DFT results

r2SCAN + T-matrix and Boltzmann transport gives an Ir dopant on a Si site (Ir_Si) in 3C-SiC (charge +1, no free-carrier scattering, 1e20 defects/cm³) (remark: this method missed its lab check on dopants that give free carriers; the defect's scattering is probably a little low) an average rate of phonon scattering by defects at 2 THz of 4.8 ns⁻¹, an average rate of phonon scattering by defects at 3 THz of 160 ns⁻¹, an average rate of phonon scattering by defects at 4 THz of 450 ns⁻¹, an average rate of phonon scattering by defects at 6 THz of 63 ns⁻¹, an average rate of phonon scattering by defects at 8 THz of 64 ns⁻¹ and an average rate of phonon scattering by defects at 12 THz of 79 ns⁻¹.